{"formula": "Rb2PdCl3Br", "sg": "Amm2", "xc": "TASK", "remark": "doubtful", "hole mass (harmonic mean over directions) [m_e]": 6.038}
{"formula": "ordered CsCuS0.5Se0.5", "sg": "Amm2", "xc": "r2SCAN+D3(BJ)-ATM", "remark": "doubtful", "hole mass (harmonic mean over directions) [m_e]": 0.574}
{"formula": "K2CdBr3Cl", "sg": "Cm", "xc": "GGA-PBEsol", "remark": "doubtful", "hole mass (harmonic mean over directions) [m_e]": 1.224}
{"formula": "PbHgSSe", "sg": "P3m1", "xc": "mBJ", "hole mass (harmonic mean over directions) [m_e]": 0.865}
{"formula": "Sr3Sc2O6", "sg": "I4/mmm", "xc": "LDA", "hole mass (harmonic mean over directions) [m_e]": 1.262}
{"formula": "BaSnSeTe", "sg": "Pmm2", "xc": "LAK", "remark": "doubtful", "hole mass (harmonic mean over directions) [m_e]": 0.133}
{"formula": "CaAu2GeS2Se2", "sg": "C2", "xc": "GGA-PBEsol", "hole mass (harmonic mean over directions) [m_e]": 0.568}
{"formula": "SrYCuS3", "sg": "Cmcm", "xc": "LDA", "hole mass (harmonic mean over directions) [m_e]": 0.535}